DFT results

Ti3CrSe8 [P-3m1, no. 164] by PBEsol+SOC => net magnetic moment μ 0.22 μB/atom
TiMoRu2 [P4/mmm, no. 123] by LDA (remark: doubtful: the average over energy may be far from the value at the Fermi level itself, and can even change the other way) => N(E) within ~0.2 eV of EF 0.776 states/eV per atom
In3Al3As5Sb [P3m1, no. 156] by HSE06 => calculated electronic band gap 0.20 eV
ScIn2Ga2N5 [Immm] by TM => calculated electronic band gap 1.05 eV